Calculated properties

Task: estimate the PBE result for K2NiO2 (potassium nickel oxide) (Immm).
Answer: D_calc 3.66 g/cm^3, E_hull (compound itself excluded from the hull) 92 meV per atom and cohesion energy 3.63 eV atom⁻¹

Q: What does PBE give for LiBa2AlSi2 (lithium barium aluminum silicide) (P-4m2)?
A: The D_calc is 3.87 g/cm^3, the E_hull (compound itself excluded from the hull) is -12 meV per atom, the cohesion energy is 3.38 eV atom⁻¹ and the total DOS at the Fermi energy is 0.15 per eV per atom.

Task: estimate the r²SCAN result for CsLi3N12 (C2).
Answer: D_calc 2.17 g/cm^3, E_hull (compound itself excluded from the hull) 85 meV per atom and cohesion energy 4.05 eV atom⁻¹

Task: estimate the r²SCAN result for the Mg-Au compound Mg2Au (Pnma).
Answer: D_calc 7.16 g/cm^3, E_hull (compound itself excluded from the hull) -22 meV per atom, cohesion energy 2.80 eV atom⁻¹ and total DOS at the Fermi energy 0.34 per eV per atom

Task: estimate the r²SCAN result for CsK2AuO2 (cesium potassium gold oxide) (Pnnm).
Answer: D_calc 4.96 g/cm^3, E_hull (compound itself excluded from the hull) 11 meV per atom and cohesion energy 3.07 eV atom⁻¹

Q: What does r²SCAN give for Lu3NS3 (R3c)?
A: The D_calc is 7.87 g/cm^3, the E_hull (compound itself excluded from the hull) is 145 meV per atom and the cohesion energy is 5.88 eV atom⁻¹.

Task: estimate the PBE result for TiNb2B4 (titanium niobium boride) (Immm).
Answer: D_calc 6.41 g/cm^3, E_hull (compound itself excluded from the hull) 16 meV per atom, cohesion energy 7.22 eV atom⁻¹ and total DOS at the Fermi energy 0.20 per eV per atom

Q: What does r²SCAN give for Cs2AlF5 (P4/mmm)?
A: The D_calc is 4.63 g/cm^3, the E_hull (compound itself excluded from the hull) is 82 meV per atom and the cohesion energy is 4.60 eV atom⁻¹.

Q: What does r²SCAN+U give for BeMoO4 (beryllium molybdenum oxide) (I-4)?
A: The D_calc is 2.46 g/cm^3.

Task: estimate the r²SCAN result for MnCo2PdN (P4mm).
Answer: D_calc 8.46 g/cm^3, E_hull (compound itself excluded from the hull) 160 meV per atom, cohesion energy 4.41 eV atom⁻¹ and total DOS at the Fermi energy 0.52 per eV per atom

Q: What does LDA give for CrB-type PtZr?
A: The D_calc is 12.98 g/cm^3 and the total DOS at the Fermi energy is 0.39 per eV per atom.

Q: What does PBE give for Ba2SiSe4 (P21/m)?
A: The D_calc is 4.67 g/cm^3, the E_hull (compound itself excluded from the hull) is -92 meV per atom and the cohesion energy is 4.17 eV atom⁻¹.
In the lab, Ba2SiSe4 (P21/m) shows a density of 4.9 g/cm³ (monoclinic, calculated from X-ray cell).

Task: estimate the r²SCAN result for Ba2ZnSi3 (barium zinc silicide) (P6/mmm).
Answer: D_calc 4.55 g/cm^3, cohesion energy 3.76 eV atom⁻¹ and total DOS at the Fermi energy 0.49 per eV per atom

Q: What does r²SCAN give for LaRhAl4 (Pmma) (no spin)?
A: The D_calc is 5.06 g/cm^3, the cohesion energy is 4.69 eV atom⁻¹ and the total DOS at the Fermi energy is 0.219 per eV per atom.

Task: estimate the r²SCAN result for Cr2Mn3Ni9P7 (chromium manganese nickel phosphide) (P-6).
Answer: D_calc 6.96 g/cm^3, cohesion energy 4.41 eV atom⁻¹ and total DOS at the Fermi energy 0.432 per eV per atom

Q: What does r²SCAN give for ZrNbNi2Ga2 (P-62m)?
A: The D_calc is 8.18 g/cm^3, the cohesion energy is 5.07 eV atom⁻¹ and the total DOS at the Fermi energy is 0.45 per eV per atom.

Q: What does r²SCAN+rVV10 give for KTl3CuCl5 (potassium thallium copper chloride) (P-4m2)?
A: The D_calc is 5.86 g/cm^3 and the cohesion energy is 3.17 eV atom⁻¹.

Task: estimate the r²SCAN result for Rb2K4O3 (rubidium potassium oxide) (C2/m).
Answer: D_calc 3.02 g/cm^3 and cohesion energy 2.61 eV atom⁻¹

Q: What does r²SCAN give for CaCl2O8 (Fddd)?
A: The D_calc is 3.02 g/cm^3, the E_hull (compound itself excluded from the hull) is 140 meV per atom and the cohesion energy is 3.12 eV atom⁻¹.
When CaCl2O8 (Pbca) is measured, the density is 2.65 g/cm³ (298 K).

Q: What does r²SCAN+rVV10 give for GaOCl (Cmcm)?
A: The D_calc is 4.01 g/cm^3, the E_hull (compound itself excluded from the hull) is 10 meV per atom and the cohesion energy is 4.19 eV atom⁻¹.

Task: estimate the r²SCAN result for MgPH2Br (Pmmn).
Answer: D_calc 2.11 g/cm^3, E_hull (compound itself excluded from the hull) 32 meV per atom and cohesion energy 2.86 eV atom⁻¹

Q: What does r²SCAN give for OsGe2 (osmium germanide) (P4/mmm)?
A: The D_calc is 11.33 g/cm^3, the cohesion energy is 5.17 eV atom⁻¹ and the total DOS at the Fermi energy is 0.14 per eV per atom.
As measured, OsGe2 (monoclinic, C2/m) has a density of 11.9 g/cm³ (X-ray density).

Q: What does r²SCAN give for Pb2OsC4N4 (I4/mmm)?
A: The D_calc is 4.79 g/cm^3, the E_hull (compound itself excluded from the hull) is 311 meV per atom and the cohesion energy is 5.46 eV atom⁻¹.

Task: estimate the PBE result for Zn2SiS4 (Pc).
Answer: D_calc 3.27 g/cm^3 and cohesion energy 3.44 eV atom⁻¹

Q: What does r²SCAN give for VCrB8 (vanadium chromium boride) (P2/m)?
A: The D_calc is 4.17 g/cm^3, the E_hull (compound itself excluded from the hull) is 77 meV per atom, the cohesion energy is 6.06 eV atom⁻¹ and the total DOS at the Fermi energy is 0.21 per eV per atom.

Q: What does r²SCAN give for LiCa2Zn (P4/mmm)?
A: The D_calc is 2.28 g/cm^3, the E_hull (compound itself excluded from the hull) is 12 meV per atom, the cohesion energy is 1.93 eV atom⁻¹ and the total DOS at the Fermi energy is 0.66 per eV per atom.

Q: What does PBE give for Bi2Ge2Sb2Te5 (R-3m)?
A: The D_calc is 6.83 g/cm^3, the E_hull (compound itself excluded from the hull) is 23 meV per atom, the cohesion energy is 2.85 eV atom⁻¹ and the total DOS at the Fermi energy is 0.018 per eV per atom.

Q: What does r²SCAN give for the Zr-Pt-Cu compound Zr2PtCu (Fm-3m)?
A: The D_calc is 10.15 g/cm^3 and the total DOS at the Fermi energy is 1.047 per eV per atom.

Q: What does r²SCAN+rVV10 give for Ag4I3Br (I4/mmm)?
A: The D_calc is 6.89 g/cm^3, the E_hull (compound itself excluded from the hull) is 12 meV per atom and the cohesion energy is 2.61 eV atom⁻¹.

Task: estimate the r²SCAN result for CrTi2Te4 (chromium titanium telluride) (C2/m).
Answer: D_calc 6.17 g/cm^3, E_hull (compound itself excluded from the hull) -8 meV per atom, cohesion energy 3.88 eV atom⁻¹ and total DOS at the Fermi energy 0.26 per eV per atom

Task: estimate the r²SCAN result for CaCO6S (C2).
Answer: D_calc 2.22 g/cm^3, E_hull (compound itself excluded from the hull) 78 meV per atom and cohesion energy 5.27 eV atom⁻¹

Q: What does r²SCAN give for Au2KGeTe4 (I-42m)?
A: The D_calc is 6.75 g/cm^3, the E_hull (compound itself excluded from the hull) is 87 meV per atom, the cohesion energy is 2.85 eV atom⁻¹ and the total DOS at the Fermi energy is 0.39 per eV per atom.